Computed values

r2SCAN predicts that a Ga atom (with a share of the trapped electrons; neighbours O at 1.89, 1.89, 2.02 and 2.16 Å; nearest metal In at 2.72 Å; 1.71 Å from the defect) at an O vacancy holding one H (charge -1; as H on metal; the missing O was bonded to 1 In and 3 Ga; nearest metals In at 1.5 Å, Ga at 1.7 Å, Ga at 2.1 Å, Ga at 2.7 Å and Ga at 3.0 Å) in a-In-Ga-O (cation ratio In:Ga = 1:1) (remark: not checked against measurements; a learned potential made the glass; metals trap two of the electrons, and in HSE06 such forms are almost never as stable as charge +1; includes a lasting rearrangement of the glass; without the cell's charged background, about 0.2 eV higher per unit of positive charge; with the core hole its sign may differ) has an initial-state gallium 1s core-electron binding energy minus its mean value in the film without defects of 0.04 eV and a ΔEB(Ga 1s, initial state) with respect to the same site in the defect-free cell of 0.06 eV.
r2SCAN gives a Ga atom (with a share of the trapped electrons; neighbours O at 1.86, 1.91 and 1.93 Å; nearest metal Ga at 2.43 Å; 2.82 Å from the defect) at an O vacancy holding one H (charge -1; as H on metal; the missing O was bonded to 1 Ga and 3 Zn; nearest metals Zn at 1.9 Å, Zn at 2.0 Å, Ga at 2.1 Å, Zn at 2.7 Å and Ga at 2.8 Å) in amorphous In-Ga-Zn oxide (In:Ga:Zn = 1:3:6) (remark: not checked against measurements; a learned potential made the glass; metals trap two of the electrons, and in HSE06 such forms are almost never as stable as charge +1; without the cell's charged background, about 0.2 eV higher per unit of positive charge; with the core hole its sign may differ) an initial-state gallium 1s core-electron binding energy minus its mean value in the film without defects of 0.20 eV and a ΔEB(Ga 1s, initial state) with respect to the same site in the defect-free cell of 0.09 eV.
r2SCAN predicts that a Ga atom (bonded to 5 O; to 4 O without the defect; 3.73 Å from the defect) at interstitial H (charge +1; as a hydroxyl; nearest metals Ga at 2.5 Å, Ga at 2.6 Å, Ga at 2.6 Å, Zn at 2.7 Å and In at 2.8 Å) in In-Ga-Zn oxide (amorphous, 2:3:1 metal atomic ratio) (remark: not checked against measurements; a learned potential made the glass; without the cell's charged background, about 0.2 eV higher per unit of positive charge; with the core hole its sign may differ) has an initial-state gallium 1s core-electron binding energy minus its mean value in the film without defects of 0.14 eV and a ΔEB(Ga 1s, initial state) with respect to the same site in the defect-free cell of 0.15 eV.
r2SCAN predicts that a Ga atom (neighbours O at 1.87, 1.88, 1.92, 1.97 and 2.06 Å; nearest metal Ga at 2.87 Å; 2.35 Å from the defect) at interstitial H (charge +1; as a hydroxyl; nearest metals Ga at 2.3 Å, Ga at 2.4 Å, In at 2.8 Å, Ga at 3.0 Å and Ga at 3.0 Å) in a-In-Ga-O (cation ratio In:Ga = 1:2) (remark: not checked against measurements; a learned potential made the glass; without the cell's charged background, about 0.2 eV higher per unit of positive charge; with the core hole its sign may differ) has an initial-state gallium 1s core-electron binding energy minus its mean value in the film without defects of 0.33 eV and a ΔEB(Ga 1s, initial state) with respect to the same site in the defect-free cell of 0.46 eV.
r2SCAN predicts that a Ga atom (with a share of the trapped electrons; neighbours O at 1.88, 1.98 and 2.03 Å; nearest metal Ga at 2.43 Å; 1.42 Å from the defect) at an O vacancy (charge 0; the missing O was bonded to 2 Ga and 1 Zn; nearest metals Ga at 1.4 Å, Ga at 1.7 Å, Zn at 2.3 Å, Ga at 3.1 Å and Ga at 3.1 Å) in a-Ga-Zn-O (cation ratio Ga:Zn = 2:1) (remark: not checked against measurements; a learned potential made the glass; with the core hole its sign may differ) has an initial-state gallium 1s core-electron binding energy minus its mean value in the film without defects of 0.41 eV and a ΔEB(Ga 1s, initial state) with respect to the same site in the defect-free cell of 0.29 eV.
r2SCAN gives a Ga atom (neighbours O at 1.86, 1.91, 2.06 and 2.12 Å; H at 1.58 Å; nearest metal Ga at 3.17 Å; 1.58 Å from the defect) at an O vacancy holding one H (charge -1; as H on metal; the missing O was bonded to 3 Ga; nearest metals Ga at 1.6 Å, Ga at 1.8 Å, Ga at 2.5 Å, Ga at 3.4 Å and Ga at 3.6 Å) in a-In-Ga-O (cation ratio In:Ga = 1:5) (remark: not checked against measurements; a learned potential made the glass; metals trap two of the electrons, and in HSE06 such forms are almost never as stable as charge +1; without the cell's charged background, about 0.2 eV higher per unit of positive charge; with the core hole its sign may differ) an initial-state gallium 1s core-electron binding energy minus its mean value in the film without defects of 0.33 eV and a ΔEB(Ga 1s, initial state) with respect to the same site in the defect-free cell of -0.04 eV.
r2SCAN gives a Ga atom (neighbours O at 1.82, 1.84 and 1.88 Å; H at 1.58 Å; nearest metal Ga at 3.03 Å; 1.58 Å from the defect) at an O vacancy holding one H (charge +1; as H on metal; the missing O was bonded to 3 Ga; nearest metals Ga at 1.7 Å, Ga at 1.9 Å, Ga at 2.3 Å, Ga at 3.0 Å and Ga at 3.7 Å) in Ga2O3 with an amorphous structure (remark: not checked against measurements; a learned potential made the glass; without the cell's charged background, about 0.2 eV higher per unit of positive charge; with the core hole its sign may differ) an initial-state gallium 1s core-electron binding energy minus its mean value in the film without defects of 0.49 eV and a ΔEB(Ga 1s, initial state) with respect to the same site in the defect-free cell of 0.60 eV.
r2SCAN predicts that a Ga atom (bonded to 4 O; 3.99 Å from the defect) at an O vacancy holding two H (charge +2; as one H on metal and a hydroxyl; the missing O was bonded to 2 Ga and 1 Zn; nearest metals Ga at 1.9 Å, Ga at 1.9 Å, Ga at 2.9 Å, Zn at 3.0 Å and Zn at 3.3 Å) in a-Ga-Zn-O (cation ratio Ga:Zn = 1:2) (remark: not checked against measurements; a learned potential made the glass; without the cell's charged background, about 0.2 eV higher per unit of positive charge; with the core hole its sign may differ) has an initial-state gallium 1s core-electron binding energy minus its mean value in the film without defects of 0.01 eV and a ΔEB(Ga 1s, initial state) with respect to the same site in the defect-free cell of 0.23 eV.
r2SCAN gives a Ga atom (bonded to 5 O; 3.01 Å from the defect) at interstitial H (charge -1; as a hydroxyl; nearest metals In at 2.6 Å, Zn at 2.6 Å, In at 2.7 Å, Ga at 2.8 Å and Ga at 3.0 Å) in In-Ga-Zn oxide (amorphous, 3:2:1 metal atomic ratio) (remark: not checked against measurements; a learned potential made the glass; it may ionize in a larger cell; metals trap two of the electrons, and in HSE06 such forms are almost never as stable as charge +1; without the cell's charged background, about 0.2 eV higher per unit of positive charge; with the core hole its sign may differ) an initial-state gallium 1s core-electron binding energy minus its mean value in the film without defects of 0.16 eV and a ΔEB(Ga 1s, initial state) with respect to the same site in the defect-free cell of 0.11 eV.
r2SCAN predicts that a Ga atom (bonded to 4 O; 2.85 Å from the defect) at an O vacancy (charge +2; the missing O was bonded to 3 Ga; nearest metals Ga at 2.6 Å, Ga at 2.7 Å, Ga at 2.8 Å, Ga at 3.0 Å and Ga at 3.4 Å) in a-Ga-Zn-O (cation ratio Ga:Zn = 5:1) (remark: not checked against measurements; a learned potential made the glass; without the cell's charged background, about 0.2 eV higher per unit of positive charge; with the core hole its sign may differ) has an initial-state gallium 1s core-electron binding energy minus its mean value in the film without defects of -0.35 eV and a ΔEB(Ga 1s, initial state) with respect to the same site in the defect-free cell of -0.12 eV.
r2SCAN gives a Ga atom (bonded to 4 O; 3.64 Å from the defect) at interstitial H (charge -1; as H on metal; nearest metals In at 1.7 Å, Ga at 2.4 Å, Ga at 2.9 Å, In at 2.9 Å and In at 3.2 Å) in amorphous In-Ga-Zn oxide (In:Ga:Zn = 3:1:1) (remark: not checked against measurements; a learned potential made the glass; usually not the lowest form at this charge; without the cell's charged background, about 0.2 eV higher per unit of positive charge; with the core hole its sign may differ) an initial-state gallium 1s core-electron binding energy minus its mean value in the film without defects of -0.04 eV and a ΔEB(Ga 1s, initial state) with respect to the same site in the defect-free cell of -0.11 eV.
r2SCAN gives a Ga atom (bonded to 5 O; 2.59 Å from the defect) at two interstitial H from a split H2 (charge 0; as one H on metal and a hydroxyl; the metals nearest to either H are Zn at 1.6 Å, Ga at 2.4 Å, Zn at 2.5 Å, Ga at 2.6 Å and Zn at 2.7 Å) in reduced-density amorphous InGaZnO4 (ρ = 5.53 g cm⁻³) (remark: not checked against measurements; a learned potential made the glass; with the core hole its sign may differ) an initial-state gallium 1s core-electron binding energy minus its mean value in the film without defects of 0.14 eV and a ΔEB(Ga 1s, initial state) with respect to the same site in the defect-free cell of 0.33 eV.
r2SCAN predicts that a Ga atom (neighbours O at 1.83, 1.90 and 1.93 Å; H at 1.54 Å; nearest metal Zn at 2.82 Å; 1.54 Å from the defect) at an O vacancy holding one H (charge +1; as H on metal; the missing O was bonded to 1 In and 2 Ga; nearest metals Ga at 1.7 Å, In at 2.7 Å, Ga at 2.9 Å, Ga at 3.0 Å and Zn at 3.1 Å) in In-Ga-Zn oxide (amorphous, 1:2:1 metal atomic ratio) (remark: not checked against measurements; a learned potential made the glass; without the cell's charged background, about 0.2 eV higher per unit of positive charge; with the core hole its sign may differ) has an initial-state gallium 1s core-electron binding energy minus its mean value in the film without defects of 0.01 eV and a ΔEB(Ga 1s, initial state) with respect to the same site in the defect-free cell of 0.05 eV.